Calculated properties

DFT-HSE06 run on zinc-blende carborundum, carbon self-interstitial (C(i)), 3C polytype, charge +1, spin 1/2, about D2 symmetry, nucleus: C with 4 Si at 1.86 to 1.89 Å, 5.76 Å from the atom with the most spin, mean of 4 alike finished: A(¹³C) principal value (smallest in magnitude) = 3.25 MHz, principal ¹³C hyperfine coupling constant of intermediate magnitude = 3.33 MHz, largest-magnitude principal value of the ¹³C hyperfine tensor = 4.49 MHz, core-polarization contribution to the ¹³C isotropic hyperfine coupling constant = -0.26 MHz
DFT-HSE06 run on diamond (carbon), complex formed by a substitutional nitrogen impurity and a carbon vacancy (NC–VC), charge -2, spin 1/2, about Cs symmetry, nucleus: C with 4 C at 1.49 to 1.55 Å, 1.49 Å from the atom with the most spin, mean of 2 alike finished: A(¹³C) principal value (smallest in magnitude) = -14.1 MHz, principal ¹³C hyperfine coupling constant of intermediate magnitude = -16.4 MHz, largest-magnitude principal value of the ¹³C hyperfine tensor = -16.8 MHz, core-polarization contribution to the ¹³C isotropic hyperfine coupling constant = 1.96 MHz
DFT-HSE06 run on β-Si3N4 (space group P63/m), C on Si's site, charge -1, spin 1/2, about C1 symmetry, nucleus: C with 3 N at 1.44 to 1.46 Å, part of the defect and with the most spin (remark: this charge is never the stable one) finished: A(¹³C) principal value (smallest in magnitude) = 109 MHz, principal ¹³C hyperfine coupling constant of intermediate magnitude = 109 MHz, largest-magnitude principal value of the ¹³C hyperfine tensor = 342 MHz, core-polarization contribution to the ¹³C isotropic hyperfine coupling constant = -93.9 MHz
DFT-HSE06 run on diamond cubic elemental silicon, complex formed by a substitutional boron impurity and a carbon interstitial (B(Si)–C(i)), charge 0, spin 1/2, about C2v symmetry, nucleus: C with 1 B at 1.47 Å and 2 Si at 1.87 Å, part of the defect and with the most spin finished: A(¹³C) principal value (smallest in magnitude) = 7.93 MHz, principal ¹³C hyperfine coupling constant of intermediate magnitude = 8.97 MHz, largest-magnitude principal value of the ¹³C hyperfine tensor = 159 MHz, core-polarization contribution to the ¹³C isotropic hyperfine coupling constant = -59.5 MHz
DFT-HSE06 run on zinc-blende SiGe, complex formed by a carbon dopant on a silicon site and a hydrogen interstitial (C(Si)–H(i)), an ordered alloy, charge 0, spin 1/2, about C3v symmetry, nucleus: C with 1 H at 1.11 Å and 3 Ge at 2.05 Å, part of the defect, 3.27 Å from the atom with the most spin finished: A(¹³C) principal value (smallest in magnitude) = 93.5 MHz, principal ¹³C hyperfine coupling constant of intermediate magnitude = 93.5 MHz, largest-magnitude principal value of the ¹³C hyperfine tensor = 112 MHz, core-polarization contribution to the ¹³C isotropic hyperfine coupling constant = -5.14 MHz
DFT-HSE06 run on quartz (silicon(IV) oxide) (space group P3_221, No. 154), carbon dopant on a silicon site (CSi), charge -1, spin 1/2, about C1 symmetry, nucleus: C with 3 O at 1.33 to 1.36 Å, part of the defect and with the most spin (remark: this charge is never the stable one) finished: A(¹³C) principal value (smallest in magnitude) = 352 MHz, principal ¹³C hyperfine coupling constant of intermediate magnitude = 353 MHz, largest-magnitude principal value of the ¹³C hyperfine tensor = 569 MHz, core-polarization contribution to the ¹³C isotropic hyperfine coupling constant = -75.5 MHz